Simulation summary

When GaN(0001) with F at three quarters of a monolayer relative to top Ga, after HF adsorption of 7.6 per nm² (1.05 nm² cell) is calculated with RPBE//r²SCAN+rVV10 (remark: a rebuilt layer, which a real surface needn't reach; the polar slab has an unscreened field), the shift of the vacuum level from the unmodified surface (against the potential deep in the slab) is -0.32 eV. We ran HSE06 on the potassium interstitial in tetragonal barium titanium oxide in P4mm (remark: the perfect host is probably unstable at 0 K; a lower state may be missing; this method missed its lab check) and found that its highest stable charge is 1 e and its lowest stable charge is 0.00 e. We ran r²SCAN on HSE06 geometries on the zinc-zinc pair (Zn_Al–Zn_Al) in alpha-aluminium oxide (charge -1, spin 1/2, about C1 symmetry) (remark: HSE06, which gave the structure, may spread the hole too far) and found that its net spin on all the Al atoms is -0.01 electrons, its net spin on all the O atoms is 0.85 electrons and its net spin on all the Zn atoms is 0.16 electrons. We ran r²SCAN on an O atom (bonded to 3 Ga; 3.12 Å from the defect) at an O vacancy with one H 2.2 Å away (charge -1; as H on metal; the missing O was bonded to 2 Ga and 2 Zn; the metals nearest to the vacant site are Ga at 1.4 Å, Ga at 1.6 Å, Zn at 2.1 Å, Zn at 2.6 Å and Zn at 2.7 Å) in amorphous gallium zinc oxide with an atomic Ga:Zn ratio of 1:1 (remark: such values missed their lab check; a learned potential made the glass; metals trap two of the electrons) and found that its quadrupole coupling C_Q of ¹⁷O is 5.44 MHz and its field-gradient asymmetry η is 0.33. When the reaction GeH4(g) + H* → GeH3* + H2(g) (exchange with a surface group; the molecule's Ge atom gives one of its own H atoms to the leaving group, and takes the surface's) at a surface Si atom on H-covered Si(001)-2×1, with one P atom just under the site (2.36 nm² cell) is calculated with transition-state theory on rev-vdW-DF2//r²SCAN+rVV10 (remark: not checked against measurements), the log10 of the rate of crossing the barrier in s⁻¹ (from the gas at 1 Torr, per free site, 400 °C) is -8.1, the log10 of the rate of crossing the barrier in s⁻¹ (from the gas at 1 Torr, per free site, 600 °C) is -5.0, the log10 of the rate of crossing the barrier in s⁻¹ (from the gas at 1 Torr, per free site, 800 °C) is -3.0 and the log10 of the rate of crossing the barrier in s⁻¹ (from the gas at 1 Torr, per free site, 1000 °C) is -1.6. We ran transition-state theory on HSE06-D3(BJ)//r²SCAN+rVV10 on the reaction B(CH3)3(g) → B(CH3)2* + CH3* (dissociative adsorption; the two halves go to the two atoms of one dimer) at whichever two nearby dimer atoms give the lowest path (bare Ge and bare Ge) on clean Ge(001)-2×1 (2.56 nm² cell) (remark: r2SCAN+rVV10 missed its lab check on barriers) and found that its log10 of the rate of crossing the barrier in s⁻¹ (from the gas at 1 Torr, per free site, 300 °C) is -0.4, its log10 of the rate of crossing the barrier in s⁻¹ (from the gas at 1 Torr, per free site, 400 °C) is -0.3, its log10 of the rate of crossing the barrier in s⁻¹ (from the gas at 1 Torr, per free site, 500 °C) is -0.2, its log10 of the rate constant of crossing the barrier in s⁻¹ (from the adsorbed state, 300 °C) is 7.1, its log10 of the rate constant of crossing the barrier in s⁻¹ (from the adsorbed state, 400 °C) is 7.8 and its log10 of the rate constant of crossing the barrier in s⁻¹ (from the adsorbed state, 500 °C) is 8.4. We ran r²SCAN on an In atom (neighbours O at 2.05, 2.11, 2.17, 2.25, 2.27 and 2.55 Å; nearest metal Zn at 3.14 Å; 2.74 Å from the defect) at interstitial H (charge +1; as a hydroxyl; nearest metals Zn at 2.4 Å, In at 2.6 Å, In at 2.7 Å, Zn at 2.9 Å and Zn at 3.0 Å) in amorphous In-Ga-Zn oxide (In:Ga:Zn = 1:1:2) (remark: such values missed their lab check, which had only other elements; a learned potential made the glass) and found that its quadrupole coupling C_Q of ¹¹⁵In is -337 MHz and its field-gradient asymmetry η is 0.83. When C on Si's site next to C on Si's site in diamond cubic Si in Fd-3m (net spin 1 μB at charge -1 and 0 μB at charge -2) is calculated with HSE06 (remark: the pair isn't bound at some charges; such energies were too low in their lab check), the vertical emission energy if radiative (electron capture at charge -1) is 0.06 eV, the vertical photoionization energy (electron release from charge -2) is 0.30 eV, the vertical emission energy if radiative (hole capture at charge -2) is 0.84 eV and the vertical photoionization energy (hole release from charge -1) is 1.08 eV. When the reaction Ru(C6H6)(chd)* → Ru(cyclo[CH2CHCHCHCHCH])(C6H6)* + H* on Al-terminated RuAl(100) precovered with 6.2 CH3 per nm² (1.61 nm² cell, chd: 1,3-cyclohexadiene) is calculated with r²SCAN+rVV10//rev-vdW-DF2 (remark: the same calculation in rev-vdW-DF2 missed its lab check on clean surfaces' barriers; any barrier to entering the layer is left out), the energy of the transition state relative to the gas-phase reactant is 0.01 eV. We ran CCSD(T)//ωB97X-D3(BJ) on the gas-phase protolysis SiH(CH3)3 + H2 → SiH2(CH3)2 + CH4 (remark: the same calculation in ωB97M-V missed its lab check on activation energies) and found that its activation enthalpy at 298 K (from separated reactants, singlet path) is 302.3 kJ/mol. We ran RPBE on rescaled r²SCAN geometries on the nitrogen interstitial in hexagonal osmium in P6_3/mmc (most stable site, N next to 4 Os, N taken from N2 gas) (remark: the same calculation in r2SCAN missed its lab check on heats of solution) and found that its solution energy (without zero-point energy) is 3.48 eV and its solution energy (with zero-point energy from r2SCAN) is 3.55 eV. We ran r²SCAN on an As dangling bond backed by one each of As, Ga and In, with an Cl atom added, near the interface of Al2O3 on As-terminated In0.5Ga0.5As(001) (1.3 Å into the In0.5Ga0.5As from interface 2, the lower As-terminated (001) face of In0.5Ga0.5As against Al2O3) (remark: one site in one model; one charge is only metastable; a lower structure may be missing; the passivant also bonds to other atoms; a nearby site is lower; a lower state of another sort isn't counted; the carrier is trapped on other atoms nearby; the same calculation in HSE06 missed its lab check) and found that its transition level above valence band of In0.5Ga0.5As (+1/0) is -0.11 eV. When the carbon-oxygen pair (C_Si–O_C) in 4H-carborundum (4H polytype, charge +1, spin 1/2, on the hexagonal site of C and the quasi-cubic site of Si, about Cs symmetry, nucleus: Si with 4 C at 1.87 to 1.93 Å, 3.04 Å from the atom with the most spin, mean of 2 alike) is calculated with r²SCAN on HSE06 geometries, the net spin on the atom (in its Voronoi cell) is 0.018 electrons. We ran r²SCAN molecular dynamics on the recoil ejection of AlF from the surface of initially clean Al(111) surface with F at a coverage of 10.9 × 10¹⁴ cm⁻² (kick along the outward normal to the group AlF as a whole, which has 4 Al-F bonds to the surface and whose Al lies 1.55 Å below the highest atom, 0.83 nm² cell at 0 K, one trajectory after a recoil of 8.323 eV, the departing fragment being the kicked atoms with any ligands that hung on them, less any that have broken away) and found that its force pulling the departing fragment back (at 9.01 fs) is 5.73 eV/Å, its force pulling the departing fragment back (at 21.26 fs) is 5.45 eV/Å, its force pulling the departing fragment back (at 36.84 fs) is 1.98 eV/Å, its force pulling the departing fragment back (at 59.1 fs) is 0.79 eV/Å, its force pulling the departing fragment back (at 86.66 fs) is 0.93 eV/Å and its force pulling the departing fragment back (at 119.35 fs) is -0.08 eV/Å. When a Cl atom (in Cl3H3N2W; bonded to W; one of 3 alike) of the adsorbed product of the step N-WCl4* + N2H4 → N-WCl3(NHNH2)* + HCl (earlier: WCl5 binds at N-H and loses Cl as HCl) on β-Si3N4(0001) (6.0 NH2/nm², 6.0 NH/nm²) (coverage 0.67 per nm²) is calculated with PBEsol ΔSCF on r²SCAN+rVV10 geometries (remark: its lab check passed, but had no case like this; the product may have lower forms), the core-level Cl 2p3/2 binding energy (from the vacuum level of the adsorbate-free surface, calibrated to one measured line) is 202.22 eV. We ran HSE06-D3(BJ)//r²SCAN+rVV10 on the reaction In(CH3)2* → InCH3* + CH3(g) (desorption of a radical) at a surface P atom on otherwise clean GaP(110) (1.25 nm² cell) (remark: not checked against measurements) and found that its desorption energy is 2.35 eV. We ran r²SCAN on an O atom (bonded to 2 In and 2 Zn; 3.61 Å from the defect) at an O vacancy holding two H (charge +2; as one H on metal and a hydroxyl; the missing O was bonded to 3 In and 1 Zn; nearest metals Zn at 1.8 Å, In at 2.2 Å, In at 2.3 Å, In at 2.8 Å and In at 3.0 Å) in amorphous indium zinc oxide with an atomic In:Zn ratio of 1:1 (remark: such values missed their lab check; a learned potential made the glass) and found that its quadrupole coupling C_Q of ¹⁷O is 1.78 MHz and its field-gradient asymmetry η is 0.77. We ran PBEsol on S migration by the vacancy mechanism in rhombohedral LaAlO3 in R-3c (path: the lowest for long-range travel, on O's site, paired with a vacancy of O, charge +2) (remark: rough, as the host's stress is far from linear; a rival form or path lies close; an unconfirmed saddle; not checked against measurements) and found that its lowest principal value of the saddle's elastic dipole less the ground state's orientation average (positive if it expands the crystal) is -12.8 eV, its middle principal value of the saddle's elastic dipole less the ground state's orientation average (positive if it expands the crystal) is 7.2 eV and its highest principal value of the saddle's elastic dipole less the ground state's orientation average (positive if it expands the crystal) is 13.3 eV. When the sodium-hydrogen pair (Na_Sr–H_i) in tetragonal strontium titanium oxide (charge 0) is calculated with r²SCAN, the Bader charge of O (mean over 2 atoms 3.2 Å from the defect's centre) is -1.30 e, the Bader charge of Sr (one atom 3.5 Å from the defect's centre) is 1.62 e, the Bader charge of O (one atom 3.5 Å from the defect's centre) is -1.31 e, the Bader charge of O (mean over 2 atoms 4.2 Å from the defect's centre) is -1.30 e and the Bader charge of O (mean over 2 atoms 4.6 Å from the defect's centre) is -1.28 e. We ran r²SCAN+rVV10 on a shorted FeCAP made of (001)-oriented Pca21 ZrO2 and (100)-oriented, oxygen-terminated RuO2 electrodes (8 cation planes thick, rutile RuO2 strained to fit the film, abrupt single-domain model, polarization counted from cubic fluorite, polarized from bottom to top, with one O moved from the film's outermost layer into the electrode at the top interface, one per 80 Å², neutral cell, planes counted from the interface that the polarization points away from) (remark: not checked against measurements; an electrode reconstructed; the film's middle turned into the tetragonal phase) and found that its defect-induced band shift relative to the Fermi level in cation plane 1 is -0.06 eV, its defect-induced band shift relative to the Fermi level in cation plane 2 is -0.11 eV, its defect-induced band shift relative to the Fermi level in cation plane 3 is -0.14 eV, its defect-induced band shift relative to the Fermi level in cation plane 4 is -0.16 eV, its defect-induced band shift relative to the Fermi level in cation plane 5 is -0.18 eV and its defect-induced band shift relative to the Fermi level in cation plane 6 is -0.17 eV. We ran rev-vdW-DF2//r²SCAN+rVV10 on the reaction O-SnMe3* + NH3 → O-SnMe2(NH2)* + CH4 (co-reactant's ligand exchange; following O-H* + SnMe4 → O-SnMe3* + CH4; the grafted Sn is bonded to one O of the surface) on SiO2(101) (α-cristobalite, 4.9 single silanols/nm²) (1.63 nm² cell) (remark: r2SCAN+rVV10 missed its lab check on barriers; a higher saddle may lie on the way) and found that its activation barrier (from the adsorbed state) is 1.59 eV, its transition-state energy (relative to the separated reactants) is 0.94 eV and its reverse barrier (largest rise from a minimum to a saddle) is 1.63 eV. We ran PBE0-D3(BJ)/SMD//B3LYP-D4 on peracetic-acid-mediated oxidation of the Si-Si bond of SiF3-Si(SiH3)(GeH3)2 (cluster model for SiGe) in water (3 further explicit waters, etchant at 1 mol/L, multistep oxidation) (remark: this method missed its lab check; the change with temperature is unreliable) and found that its log10 of the Eyring rate per bond in s⁻¹ (80 °C, 1 mol/L of etchant) is 5.4. When an O atom (bonded to 4 In; 3.77 Å from the defect) at an O vacancy (charge +2; the missing O was bonded to 3 In; nearest metals In at 2.1 Å, In at 2.5 Å, In at 2.8 Å, Zn at 3.0 Å and Zn at 3.3 Å) in amorphous indium zinc oxide with an atomic In:Zn ratio of 2:1 is calculated with r²SCAN (remark: such values missed their lab check; a learned potential made the glass; includes a lasting rearrangement of the glass), the quadrupole coupling C_Q of ¹⁷O is 3.19 MHz and the field-gradient asymmetry η is 0.23. We ran r²SCAN+rVV10 on a C atom (bonded to H, 2 C and Hf; C-C 1.40 to 1.43 Å, C-Hf 2.50 Å; one of 3 alike) of intact adsorbed Hf(MeCp)2Me(OMe) on clean Ru(0001) (coverage 0.63 per nm²) (remark: partly dissociated, with a bond stretched by over 18%; at best metastable, as a reacted form is lower) and found that its bond length C-H is 1.08 Å and its height above the adsorbate-free surface's top heavy atom is 3.1 Å. When SnSSe (S-Sn-Se upward) on ZrS2, AbC CaB stacked heterobilayer (sites lettered from the bottom, anions in capitals, strained to a common lattice) is calculated with optB86b-vdW (remark: not checked against measurements), the electrostatic potential step (vacuum above minus below) is 454.0 mV. We ran LAK on r²SCAN geometries on a Ga atom (bonded to 5 O; to 4 O without the defect; 2.33 Å from the defect) at interstitial H (charge -1; as a hydroxyl; nearest metals Ga at 2.3 Å, Ga at 2.5 Å, In at 2.6 Å, In at 3.1 Å and In at 3.2 Å) in amorphous indium gallium zinc oxide with an atomic ratio of In:Ga:Zn = 3:2:1 (remark: such values missed their lab check; a learned potential made the glass; metals trap two of the electrons, and in HSE06 such forms are almost never as stable as charge +1; includes a lasting rearrangement of the glass) and found that its quadrupole coupling C_Q of ⁷¹Ga is -11.3 MHz. We ran HSE06 on Mg on Al's site next to a vacancy of Al in wurtzite AlN in P63mc (net spin 2 μB at charge 0 and 3 μB at charge -1) (remark: the spin is unsure; may be a broken-symmetry spin state; such values missed their lab check) and found that its emission width at 0 K (electron capture at charge 0) is 0.44 eV and its emission width at 0 K (hole capture at charge -1) is 0.45 eV. When an As-vacancy defect near the interface of pseudomorphically strained In0.5Al0.5As on In0.5Ga0.5As(001) (8.1 Å into the In0.5Al0.5As from interface 2, at a site bonded to 2 Al + 2 In, Fermi level at the VBM of In0.5Ga0.5As, against grey As) is calculated with HSE06 (remark: one site in one model; includes a wider rearrangement of the stack; not checked against measurements), the formation energy (charge -2) is 5.40 eV. When the boron-fluorine pair (B_Si–F_O) in sinoite (disilicon dinitride oxide) (charge -1, spin 1/2, about C1 symmetry, nucleus: N with 3 Si at 1.69 to 1.91 Å, 1.91 Å from the atom with the most spin) is calculated with HSE06 (remark: this charge is never the stable one), the principal ¹⁴N hyperfine value (smallest in size) is 73.9 MHz, the principal ¹⁴N hyperfine value (middle in size) is 74.4 MHz, the principal ¹⁴N hyperfine value (largest in size) is 87.5 MHz and the core-polarization part of the isotropic ¹⁴N hyperfine coupling is -2.96 MHz. When the hafnium-zirconium pair (Hf_La–Zr_La) in hexagonal lanthanum(III) oxide in P-3m1 (charge +1, spin 1/2, about Cs symmetry, nucleus: La with 7 O at 2.39 to 2.83 Å, 5.09 Å from the atom with the most spin) is calculated with HSE06 (remark: this charge is never the stable one; the isotropic part lacks core polarization), the isotropic ¹³⁹La hyperfine coupling a is -10.6 MHz and the axial ¹³⁹La hyperfine coupling b (A∥ = a + 2b) is 2.27 MHz. When the chlorine-scandium pair (Cl_O–Sc_Zr) in m-zirconium oxide (charge +2, on the O site with 3 Zr at 2.05 to 2.16 Å, atom: O with 1 Cl at 1.73 Å, 2 Zr at 2.20 to 2.39 Å and 1 Sc at 2.34 Å, 1.7 Å from the defect) is calculated with r²SCAN ΔSCF (remark: such values missed their lab check), the core-level O 1s binding-energy shift (relative to the same site in the perfect crystal) is 2.23 eV, the core-level O 1s binding-energy shift (relative to the mean over O's sites in the perfect crystal) is 2.01 eV, the initial-state part of the O 1s shift (relative to the same site in the perfect crystal) is 2.63 eV and the final-state (screening) part of the O 1s shift (relative to the same site in the perfect crystal) is -0.40 eV. We ran r²SCAN-D4/SMD//B3LYP-D4 with 12 explicit outer waters on the aqueous-phase ligand exchange [Cu(H2O)4]⁺ + C6H8N3O2⁻ → [Cu(C6H8N3O2)(H2O)] + 3 H2O (ligand, in any protonation state: L-histidinate) (remark: the same calculation in ωB97M-V/SMD missed its lab check; the method's mean absolute error on like measurements is 2.9 log units) and found that its log10 of the binding constant at 25 °C is 10.9.